When Cu (fcc, Fm-3m) is measured, the density is 8.9 g/cm³ (298 K). With GGA-PBE, we obtain for hcp Cu a density of 8.787 g/cm³, a mean distance to the nearest neighbour of 2.570 Å, a lattice constant a of 2.571 Å, a lattice constant c of 4.195 Å and a shortest distance from Cu to another atom of 2.570 Å.